Calculated properties

We ran r2SCAN+D3(BJ) on 1T-PtSe2 ((0001) plane strained biaxially by +3%) and found that its DOS within ~0.2 eV of EF is 0.190 states/eV per atom, its strain energy is 19.22 meV atom⁻¹ and its mean in-plane normal stress in the tension-positive convention is 5.010 GPa.

We ran PBEsol on Zn2SnPAs [P4mm, no. 99] and found that its theoretical bandgap energy is 0.00 eV.

When Zr6TiGeO16 [C2] (-1.2% biaxial strain in the (001) plane) is calculated with rigid-ion Morse (force field), the atomic volume is 11.2 Å³/atom.

We ran SevenNet-l3i5 (machine-learned potential) on Zr2TiVC4 [Pmmm] (remark: without LO-TO splitting) and found that its highest phonon wavenumber at q = 0 (without LO–TO splitting) is 718 cm-1.